We ran DFT-HSE06 on an interstitial molybdenum atom (Mo_i) in monoclinic HfO2 (total magnetic moment 1 μB for q = +3 and 2 μB for q = +2, metastable configuration at q = +3) (remark: the host also self-traps holes; such energies were too low in their lab check) and found that its vertical emission energy if radiative (hole capture at charge +2) is 1.63 eV and its vertical photoionization energy (hole release from charge +3) is 3.55 eV.
We ran DFT-r2SCAN on an interstitial iridium atom (Ir_i) in quartz (SiO2) (P3221, trigonal) (total magnetic moment 0 μB for q = +3 and 1 μB for q = +2, metastable configuration at q = +2) (remark: a lower electronic state was found; an unsure charge correction; one charge would lose its carrier to a band; such energies were too low in their lab check) and found that its vertical emission energy if radiative (electron capture at charge +3) is 5.49 eV and its vertical photoionization energy (hole release from charge +3) is 1.11 eV.
When a silicon antisite on the carbon site (Si_C) in 4H-SiC (P63mc, hexagonal) (C(k) site, total magnetization 1 μ_B (q = +1) and 0 μ_B (q = 0)) is calculated with DD-r2SCAN (remark: such values missed their lab check), the vertical emission energy if radiative (electron capture at charge +1) is 2.70 eV, the vertical photoionization energy (electron release from charge 0) is 3.39 eV, the vertical emission energy if radiative (hole capture at charge 0) is 0.11 eV and the vertical photoionization energy (hole release from charge +1) is 0.80 eV.
We ran HISS on a selenium substitutional paired with an interstitial oxygen atom (Se_Si–O_i) in Si-I (total magnetic moment 0 μB for q = +2 and 1 μB for q = +1) (remark: such values missed their lab check) and found that its vertical emission energy if radiative (electron capture at charge +2) is 0.52 eV, its vertical photoionization energy (electron release from charge +1) is 0.82 eV, its vertical emission energy if radiative (hole capture at charge +1) is 0.60 eV and its vertical photoionization energy (hole release from charge +2) is 0.90 eV.